Computed values

AuBr3K(100) (C2/m) (film thickness 16.2 Å) was studied in DFT-PBEsol, where its ionization potential equals 5.4 eV.
A thin film exposing the (100) face of AgGaS4Zn2 (~11 Å slab cut parallel to {110} of the tetragonal parent structure, with Se occupying the outermost S sites) was studied in HISS+SOC, where its ionization potential equals 6.7 eV.
Cl6Cs2KRh(110) (Fm-3m) (film thickness 11.2 Å) was studied in DFT-HSE06, where its ionization potential equals 6.6 eV.
AsBaO6Sb(11-20) (P312) (film thickness 7.7 Å) was studied in DFT-PBEsol, where its ionization potential equals 7.0 eV.
Within optB88-vdW, La2MgO6Sn(11-20) (R-3) (film thickness 8.5 Å) is found to have an ionization potential of 6.0 eV.
A nanosheet of Ga2SeTe (P6_3mc) (thickness of 3 layers) was studied in HLE16 (remark: doubtful), where its ionization potential equals 7.1 eV.
Cd3S2Te(10-10) (P6_3mc) (film thickness 3.7 Å) was studied in r2SCAN+rVV10, where its ionization potential equals 5.3 eV.
A nanosheet of HfSeTe (P2_1/m) (1L) was studied in MS-PBEl, where its ionization potential equals 4.8 eV.
Within DFT-r2SCAN, a nanosheet of Ga3SSeTe (remark: doubtful) is found to have an ionization potential of 5.5 eV.
As2Ga3Sb(10-10) (P31m) (film thickness 18.5 Å) was studied in DFT-r2SCAN, where its ionization potential equals 4.8 eV.
vacancy-ordered double perovskite Br6Cs2Hf(111) (film thickness 18.7 Å) was studied in DFT-PBEsol, where its ionization potential equals 6.2 eV.
Within DFT-HSE06, Br3GeIn(10-10) (R-3) (film thickness 8.4 Å) is found to have an ionization potential of 5.9 eV.
Within DFT-r2SCAN, Ag2GeMgS4(100) (I-4) (film thickness 5.6 Å) is found to have an ionization potential of 5.9 eV.
Within DFT-r2SCAN, the (100) surface of CsCdAs (P4/nmm) (11.5 Å film) is found to have an ionization potential of 3.0 eV.
Within HSE12, a nanosheet of BiInSb2Te6 (remark: doubtful) is found to have an ionization potential of 5.5 eV.
NiO6RuSr(11-20) (P312) (film thickness 7.5 Å) was studied in DFT-r2SCAN (remark: doubtful), where its ionization potential equals 6.4 eV.
BeHgS2(110) (I-42d) (film thickness 7.7 Å) was studied in DFT-PBEsol, where its ionization potential equals 6.2 eV.
Within vdW-DF-cx, a nanosheet of MoS3SeW (C2/m) (1L) (remark: doubtful) is found to have an ionization potential of 5.6 eV.
orthorhombic LaO3V(100) (film thickness 8.2 Å) was studied in DFT-HSE06 (remark: not the ground state), where its ionization potential equals 4.3 eV.
Within DFT-r2SCAN, OZn(110) (I4/m) (film thickness 17.4 Å) is found to have an ionization potential of 6.0 eV. In experiments on OZn (P63mc), the ionisation energy is 7.92 eV.
The (001) surface of BiInSe3 (Pnma) (13.5 Å film) was studied in GAM, where its ionization potential equals 5.4 eV.
CdHgS2(010) (Pmc2_1) (film thickness 7.2 Å) was studied in vdW-DF3-opt2, where its ionization potential equals 6.0 eV.
A thin film exposing the (110) face of HfO2 (roughly 11 Å in thickness, outermost O sites occupied by S) was studied in DFT-HSE06, where its ionization potential equals 4.1 eV.
Within DFT (LDA), Al2B2GaN5(010) (Imm2) (film thickness 7.1 Å) is found to have an ionization potential of 4.5 eV.
Within DFT (LDA), a nanosheet of BGaNP (C2/m) (1L) is found to have an ionization potential of 5.8 eV.
BiSe3Sn(010) (P2_1/m) (film thickness 8.1 Å) was studied in DFT-PBEsol, where its ionization potential equals 4.9 eV.
Pb2SSe(001) (I4_1/amd) (film thickness 9.0 Å) was studied in DFT (LDA), where its ionization potential equals 4.7 eV.
Within DFT-HSE06, AuCl2K(11-20) (P6_3/mmc) (film thickness 9.9 Å) is found to have an ionization potential of 6.9 eV.
Within TASK, Al3AsSb2(100) (I-4m2) (film thickness 4.3 Å) is found to have an ionization potential of 5.4 eV.
Within DFT-r2SCAN, a (111) film of Fr2PtI6 (about 13 Å thick (on the ordered crystal's own axes), with Cs for the outermost Fr) is found to have an ionization potential of 5.7 eV.
A nanosheet of S2Se4Zr3 was studied in r2SCAN+D3(BJ)-ATM, where its ionization potential equals 6.1 eV.
Within vdW-DF3-opt1, CdMg2N2(110) (I4/mmm) (film thickness 8.8 Å) is found to have an ionization potential of 4.4 eV.